r²SCAN+rVV10 predicts that Gd2BiO2(101) (I4/mmm)/Sb2Te(0001) (P-3m1) has an interfacial work of separation of 0.57 J/m2, a minimum atom–atom distance between film and substrate of 3.14 Å and a work function of the film minus that of the substrate of -2.22 eV.
r²SCAN+rVV10 predicts that CuPd(110) deposited on monoclinic tungsten trioxide-type WO3(−101) (remark: this method failed a lab check: a work of adhesion's change between two substrates) has an interfacial work of separation of 0.66 J/m2, a work of adhesion (capped at twice the metal surface energy) of 0.66 J/m2 and a θc of 131 degrees.
r²SCAN+rVV10 gives P-421m BaTe3(001) on P-3m1 La2O2Se(01-11) an interfacial work of separation of 0.32 J/m2, a minimum atom–atom distance between film and substrate of 2.54 Å and a dipole-induced potential shift at the interface of 0.65 eV.
r²SCAN+rVV10 predicts that Sn(100) deposited on rhombohedral MoB2-type MoB2(01−12) has an interfacial work of separation of 2.35 J/m2, a work of adhesion (capped at twice the metal surface energy) of 1.19 J/m2, a θc of 0 degrees and an equilibrium interface separation deq of 1.95 Å.